Calculated properties

* tetragonal HfS₂ in I4̄2d, no. 122: DFT-LDA polycrystalline shear wave velocity 1.272 km/s, elastic-constant Debye temperature TD 144.3 K
* open-framework Si (Si24) in Cmcm, no. 63: vdW-DF-C09 polycrystalline shear wave velocity 4.557 km/s, elastic-constant Debye temperature TD 537.4 K; vs measured: Si (Fd-3m): transverse speed of sound 5.84 km/s (approximate, anisotropic), Debye temperature 636 K (calorimetric, near 0 K, from T^3 law)
* orthorhombic ScTaO₄ in Pnc2, no. 30: DFT (PBEsol) polycrystalline shear wave velocity 3.275 km/s, elastic-constant Debye temperature TD 483.0 K
* triclinic TaVMoO₈ in P1, no. 1, P1 site ordering, fraction of unlike pairs = 100%: PET-OMat-S (machine-learned potential) polycrystalline shear wave velocity 3.276 km/s, elastic-constant Debye temperature TD 452.4 K
* tetragonal Mg₄SSeTe₂ in I4/mmm, no. 139: PET-OMAD-S (machine-learned potential) polycrystalline shear wave velocity 2.784 km/s, elastic-constant Debye temperature TD 326.2 K
* B3N2As in Cm: GFN1-xTB (tight binding) polycrystalline shear wave velocity 4.785 km/s, elastic-constant Debye temperature TD 730.1 K
* SiGe in C2/m: r2SCAN meta-GGA polycrystalline shear wave velocity 4.015 km/s, elastic-constant Debye temperature TD 475.7 K
* monoclinic NbVW₂ in P2/m, no. 10: DFT (PBE) polycrystalline shear wave velocity 2.400 km/s, elastic-constant Debye temperature TD 319.6 K
* tetragonal MnFe₆Co in P4/mmm, no. 123: DFT (PBE) polycrystalline shear wave velocity 3.405 km/s, elastic-constant Debye temperature TD 502.9 K
* tetragonal Ga₂AlP₃ in I4̄m2, no. 119: r2SCAN meta-GGA polycrystalline shear wave velocity 3.969 km/s, elastic-constant Debye temperature TD 479.9 K
* TaNb2W3 in C2/m: PET-OMat-S (machine-learned potential) polycrystalline shear wave velocity 2.120 km/s, elastic-constant Debye temperature TD 275.9 K
* SnGe in P63mc: r2SCAN meta-GGA polycrystalline shear wave velocity 2.553 km/s, elastic-constant Debye temperature TD 274.9 K
* Mg2CdZnO4 in C2/m: MACE-MPA-0 (machine-learned potential) polycrystalline shear wave velocity 3.456 km/s, elastic-constant Debye temperature TD 520.3 K
* orthorhombic In₃AlP₃Sb in Amm2, no. 38: r2SCAN meta-GGA polycrystalline shear wave velocity 2.710 km/s, elastic-constant Debye temperature TD 301.3 K
* monoclinic Al₄PN₃ in Cm, no. 8: DFT (PBEsol) polycrystalline shear wave velocity 5.085 km/s, elastic-constant Debye temperature TD 725.0 K
* MgZn5O6 in Cm: DFT (PBE) polycrystalline shear wave velocity 2.887 km/s, elastic-constant Debye temperature TD 418.0 K